DFT results

Task: estimate the r2SCAN+rVV10 result for the band of the bend of OH bonded to Si (mixed with the Si-O stretch of OH bonded to Si; motion of the slab's own bonds; 4 modes per cell) at the reacting site after the step O-SiMe3* + SiCl4 → O-SiCl3* + SiMe3Cl (earlier: SiMe3(NMe2) binds at O-H and loses NMe2 as HNMe2) on α-cristobalite SiO2(101) surface with 4.9 single silanol groups per nm² (A_cell = 1.6 nm²) (remark: such values missed their lab check in r2SCAN+rVV10; the product may have lower forms).
Answer: intensity-weighted ⟨ν̃_harm⟩ 884 cm⁻¹